We ran harmonic transition-state theory on optB88-vdW//rev-vdW-DF2 on the reaction NiCp(NO)* + H* → Ni(NO)* + CpH* on Ni-terminated δ-Ni2Si(100) (axes b < a < c) precovered with 7.6 H per nm² (periodic surface cell of 1.05 square nanometres) (remark: the same calculation in rev-vdW-DF2 missed its lab check on clean surfaces' barriers; the layer rearranges into a higher form than its reference, and a lower one may exist; the surface itself rearranges; the barrier may be too low, as DFT didn't follow the whole path; DFT didn't follow the whole path; may be too fast, as any rise to the separated fragments isn't counted) and found that its log10 of the forward rate constant in s⁻¹ (200 °C, per site at unit coverages) is 3.4, its log10 of the forward rate constant in s⁻¹ (300 °C, per site at unit coverages) is 5.0 and its log10 of the forward rate constant in s⁻¹ (400 °C, per site at unit coverages) is 6.1.
When Ag_1 on Os(0001) is calculated with r²SCAN+rVV10, the distance to the nearest Os atom (at the easiest hop's saddle) is 2.68 Å, the height above the clean surface's outermost atom (at the easiest hop's saddle) is 2.27 Å, the Bader charge (at the easiest hop's saddle) is 0.14 e and the magnitude of its Hirshfeld spin moment (at the easiest hop's saddle) is 0.00 μB.
We ran HISS on a normal As–As bond plus 2 extra F atoms near the interface of Al2O3 with As-terminated In0.5Ga0.5As(001) (1.2 Å into the In0.5Ga0.5As from its upper (001) interface with Al2O3, arsenic-terminated (interface 1)) (remark: one site in one model; one charge is only metastable; the passivant doesn't stay bonded at the defect; the defect moves or rebonds away from this site; includes a wider rearrangement of the stack; the same calculation in HSE06 missed its lab check) and found that its transition level above valence band of In0.5Ga0.5As (+2/0) is -0.19 eV, its transition level above valence band of In0.5Ga0.5As (+1/0) is -1.06 eV, its transition level above valence band of In0.5Ga0.5As (0/-1) is 1.19 eV and its transition level above valence band of In0.5Ga0.5As (0/-2) is 0.86 eV.
When an N atom (bonded to 2 C and Si, and to Hf of the surface) of intact adsorbed SiH3(NMe2) on amorphous HfO2 surface with OH at an areal density of 6.7 nm⁻² (adsorbate coverage of 0.84 per nm²) is calculated with r²SCAN ΔSCF on r²SCAN+rVV10 geometries (remark: not checked against measurements; one small patch, and a learned potential made the glass), the core-level N 1s binding-energy shift (relative to N bonded to 2 C and Si in gaseous SiH3(NMe2)) is -0.46 eV, the initial-state part of the N 1s shift (relative to N bonded to 2 C and Si in gaseous SiH3(NMe2)) is 1.01 eV and the final-state (screening) part of the N 1s shift (relative to N bonded to 2 C and Si in gaseous SiH3(NMe2)) is -1.47 eV.
When an In atom inserted into amorphous TiO2 (q = +3, cell-to-cell mean) is calculated with PBEsol on r²SCAN geometries (remark: not checked against measurements; a learned potential made the glass; a lower path may be missing), the barrier to migrate 10 Å from its lowest site is 2.70 eV.
We ran r²SCAN on r²SCAN+rVV10 geometries on an N atom (bonded to 2 C and Si; one of 2 alike) of intact adsorbed SiH(NMe2)3 on dried non-crystalline SiO2 with strained, surface-exposed Si and free OH at an areal density of 1.4 nm⁻² (adsorbate coverage of 0.69 per nm²) (remark: one small patch, and a learned potential made the glass; the surface is metastable, as it has a lower form; at best metastable, as a reacted form is lower) and found that its Bader charge of N (ground state) is -1.58 e, its Bader charge of N (with the core hole, counting its charge) is -1.33 e and its adsorbate's gain of Bader electrons with the core hole (which overstates the charge transfer) is 0.08.
When polar orthorhombic Hf0.5Zr0.5O2 (space group Pca2_1) with 6.25% of the cations replaced by Y and 3.12% by W (zero stress, single Zr15Hf14Y2WO64 SQS, lowest-energy unconstrained switching path found, 32 f.u. reversed) is calculated with r²SCAN+rVV10 (remark: not checked against measurements; the saddle is unconfirmed), the switching barrier is 35.5 meV per formula unit.
When the [CrF3(H2O)3]/[CrF3(H2O)2]⁻ + H2O couple in water is calculated with PBE0-D3(BJ)/SMD//B3LYP-D4 with 12 explicit outer waters (remark: the method's mean absolute error on like measurements is 0.19 V), the standard reduction potential vs SHE is -0.64 V.